Formula & System & Functional & Remark & Work function [eV] \\
\hline
AuP & atomically thin sheet & PBEsol & - & 4.69 \\
TlGaSeTe & atomically thin sheet & PBEsol & doubtful & 4.52 \\
MoReS$_4$ & atomically thin sheet & PBEsol & - & 4.53 \\
cupric oxide & atomically thin sheet, using the SnO cell parameters & PBE & - & 4.90 \\
Ti$_4$SeS$_7$ & atomically thin sheet, uniaxial Δa/a$_0$ = +0.75%, with a the shortest lattice vector & PBE & - & 5.62 \\
ZrSnS$_2$Se$_2$ & atomically thin sheet, uniaxial Δa/a$_0$ = -2%, with a the shortest lattice vector & PBEsol & doubtful & 5.85 \\
ZrSnSe$_4$ & atomically thin sheet & revPBE & - & 5.83 \\
Ta$_2$Nb$_2$OSe$_7$ & atomically thin sheet & PBEsol & doubtful & 4.80 \\
CoTe2 & sheet, +1% biaxial strain in its plane & AM05 & - & 4.75 \\
Nb$_2$SSe$_3$ & atomically thin sheet & PBE & doubtful & 5.67 \\
MoReSe$_4$ & atomically thin sheet & PBEsol & - & 4.37 \\
WReS$_3$Se & atomically thin sheet, uniaxially strained in-plane by -3%, normal to a shortest lattice vector & rev-vdW-DF2 & doubtful & 4.31 \\